Simulation summary

Formula, Case, Theory, Remark, Result
"hydroxylated monoclinic HfO2(-111), with 2.3 terminal OH and 2.3 bridging OH per nm²", "C atom (bonded to 3 H and Al) of intact adsorbed AlMeCl2, coverage 0.76 per nm²", r²SCAN on r²SCAN+rVV10 geometries, a bond of the surface opens, "initial-state Bader charge of C (no core hole) -0.68 e; final-state Bader charge of C, including the core-hole charge -1.35 e; number of electrons gained by the adsorbate on core-hole formation from Bader analysis, which overestimates the charge transfer 0.15"
pristine copper (111) substrate, "C atom (in C8H24N4Ta; bonded to 3 H and N; one of 8 alike) of the adsorbed product of the step Ta(NMe2)5 → Ta(NMe2)4* + NMe2*, coverage 1.14 per nm²", r²SCAN on r²SCAN+rVV10 geometries, the product may have lower forms, initial-state Bader charge of C (no core hole) 0.33 e; peak-to-peak variation of the initial-state carbon 1s shift among like atoms 0.35 eV